| Crystal | Case | Method | Remark | Activation energy of the defect diffusion coefficient, charge +1, 100–400 °C [eV] |
|---|---|---|---|---|
| H_i in low-density a-InGaZnO4 (ρ = 5.53 g/cm³) | sample mean | r2SCAN + transition-state theory | a learned potential made the glass; the activation energy is too high, to judge by measurements | 1.26 |